First-principles data

Q: What does r2SCAN+rVV10 give for cubic In<sub>4</sub>Cu (Im-3m, cubic)?
A: The spin polarisation of the current, negative for the minority spin is 0.00 %, the root-mean-square Fermi velocity is 12.11 10⁵ m/s, the lowest plasma frequency of any direction is 8.19 eV, the resistivity times mean free path is 9.2 10⁻¹⁶ Ω m², the resistivity times mean free path, along the best axis is 9.2 10⁻¹⁶ Ω m² and the resistivity times mean free path, along the worst axis is 9.2 10⁻¹⁶ Ω m².

Q: What does r2SCAN+rVV10 give for rhombohedral InLi<sub>3</sub>Ge (R3m, rhombohedral)?
A: The spin polarisation of the current, negative for the minority spin is 0.00 %, the root-mean-square Fermi velocity is 5.87 10⁵ m/s, the lowest plasma frequency of any direction is 2.38 eV, the resistivity times mean free path is 36.8 10⁻¹⁶ Ω m², the resistivity times mean free path, along the best axis is 32.5 10⁻¹⁶ Ω m² and the resistivity times mean free path, along the worst axis is 50.0 10⁻¹⁶ Ω m².

Task: estimate the r2SCAN result for orthorhombic Cr<sub>2</sub>B<sub>3</sub> (Cmcm, orthorhombic).
Answer: spin polarisation of the current, negative for the minority spin 0.00 %, lowest plasma frequency of any direction 1.87 eV, highest plasma frequency of any direction 2.91 eV, resistivity times mean free path 19.1 10⁻¹⁶ Ω m², resistivity times mean free path, along the best axis 12.9 10⁻¹⁶ Ω m² and resistivity times mean free path, along the worst axis 27.7 10⁻¹⁶ Ω m²

Q: What does r2SCAN give for Nb3Se2 (I4/mmm)?
A: The spin polarisation of the current, negative for the minority spin is 0.00 %, the lowest plasma frequency of any direction is 1.63 eV, the highest plasma frequency of any direction is 4.94 eV, the resistivity times mean free path is 18.1 10⁻¹⁶ Ω m², the resistivity times mean free path, along the best axis is 12.7 10⁻¹⁶ Ω m² and the resistivity times mean free path, along the worst axis is 120.0 10⁻¹⁶ Ω m².

Q: What does r2SCAN give for SrAgGe (P-6m2)?
A: The spin polarisation of the current, negative for the minority spin is 0.00 %, the lowest plasma frequency of any direction is 3.66 eV, the highest plasma frequency of any direction is 5.61 eV, the resistivity times mean free path is 19.3 10⁻¹⁶ Ω m², the resistivity times mean free path, along the best axis is 12.1 10⁻¹⁶ Ω m² and the resistivity times mean free path, along the worst axis is 27.6 10⁻¹⁶ Ω m².

Task: estimate the r2SCAN result for MoSn2 (P6222).
Answer: spin polarisation of the current, negative for the minority spin 0.00 %, lowest plasma frequency of any direction 1.57 eV, highest plasma frequency of any direction 2.78 eV, resistivity times mean free path 30.0 10⁻¹⁶ Ω m², resistivity times mean free path, along the best axis 23.7 10⁻¹⁶ Ω m² and resistivity times mean free path, along the worst axis 63.3 10⁻¹⁶ Ω m²

Task: estimate the r2SCAN+rVV10 result for cubic Bi<sub>2</sub>Mg (Fd-3m, cubic).
Answer: spin polarisation of the current, negative for the minority spin 0.00 %, root-mean-square Fermi velocity 8.67 10⁵ m/s, lowest plasma frequency of any direction 6.38 eV, resistivity times mean free path 11.0 10⁻¹⁶ Ω m², resistivity times mean free path, along the best axis 11.0 10⁻¹⁶ Ω m² and resistivity times mean free path, along the worst axis 11.0 10⁻¹⁶ Ω m²

Q: What does PBEsol give for orthorhombic GaPdHo (Pnma, orthorhombic)?
A: The spin polarisation of the current, negative for the minority spin is 0.00 %.

Q: What does r2SCAN give for ScRu6P4 (P-6m2)?
A: The spin polarisation of the current, negative for the minority spin is 0.00 %, the lowest plasma frequency of any direction is 2.04 eV, the highest plasma frequency of any direction is 4.45 eV, the resistivity times mean free path is 20.1 10⁻¹⁶ Ω m², the resistivity times mean free path, along the best axis is 9.7 10⁻¹⁶ Ω m² and the resistivity times mean free path, along the worst axis is 43.6 10⁻¹⁶ Ω m².

Q: What does r2SCAN give for La2TeI2 (R-3m)?
A: The spin polarisation of the current, negative for the minority spin is 0.00 %, the lowest plasma frequency of any direction is 0.27 eV, the highest plasma frequency of any direction is 3.36 eV, the resistivity times mean free path is 32.1 10⁻¹⁶ Ω m², the resistivity times mean free path, along the best axis is 21.6 10⁻¹⁶ Ω m² and the root-mean-square Fermi velocity is 4.53 10⁵ m/s.

Task: estimate the r2SCAN result for trigonal Al<sub>3</sub>Co<sub>2</sub> (P-3m1, trigonal).
Answer: spin polarisation of the current, negative for the minority spin 31 %, lowest plasma frequency of any direction 4.36 eV, highest plasma frequency of any direction 4.95 eV, resistivity times mean free path 10.2 10⁻¹⁶ Ω m², resistivity times mean free path, along the best axis 9.4 10⁻¹⁶ Ω m² and resistivity times mean free path, along the worst axis 12.1 10⁻¹⁶ Ω m²

Task: estimate the r2SCAN result for orthorhombic MoTiB (Cmcm, orthorhombic).
Answer: spin polarisation of the current, negative for the minority spin 0.00 %, lowest plasma frequency of any direction 3.07 eV, highest plasma frequency of any direction 6.18 eV, resistivity times mean free path 10.0 10⁻¹⁶ Ω m², resistivity times mean free path, along the best axis 6.8 10⁻¹⁶ Ω m² and resistivity times mean free path, along the worst axis 24.3 10⁻¹⁶ Ω m²

Task: estimate the r2SCAN result for Co2NiGe2 (Pmma).
Answer: spin polarisation of the current, negative for the minority spin 4 %, lowest plasma frequency of any direction 2.50 eV, highest plasma frequency of any direction 6.14 eV, resistivity times mean free path 12.7 10⁻¹⁶ Ω m², resistivity times mean free path, along the best axis 6.1 10⁻¹⁶ Ω m² and resistivity times mean free path, along the worst axis 28.9 10⁻¹⁶ Ω m²

Q: What does r2SCAN give for hexagonal ZnZr<sub>2</sub>N (P6<sub>3</sub>/mmc, hexagonal)?
A: The spin polarisation of the current, negative for the minority spin is 0.00 %, the lowest plasma frequency of any direction is 2.64 eV, the highest plasma frequency of any direction is 4.21 eV, the resistivity times mean free path is 17.4 10⁻¹⁶ Ω m², the resistivity times mean free path, along the best axis is 14.1 10⁻¹⁶ Ω m² and the resistivity times mean free path, along the worst axis is 32.0 10⁻¹⁶ Ω m².

Q: What does r2SCAN give for orthorhombic ZnPtSr (Pnma, orthorhombic)?
A: The spin polarisation of the current, negative for the minority spin is 0.00 %, the lowest plasma frequency of any direction is 3.77 eV, the highest plasma frequency of any direction is 4.58 eV, the resistivity times mean free path is 20.6 10⁻¹⁶ Ω m², the resistivity times mean free path, along the best axis is 16.9 10⁻¹⁶ Ω m² and the resistivity times mean free path, along the worst axis is 24.1 10⁻¹⁶ Ω m².

Task: estimate the r2SCAN result for α-CaGe<sub>2</sub>.
Answer: spin polarisation of the current, negative for the minority spin 0.00 %, lowest plasma frequency of any direction 1.42 eV, highest plasma frequency of any direction 1.53 eV, resistivity times mean free path 112.1 10⁻¹⁶ Ω m², resistivity times mean free path, along the best axis 102.1 10⁻¹⁶ Ω m² and resistivity times mean free path, along the worst axis 139.4 10⁻¹⁶ Ω m²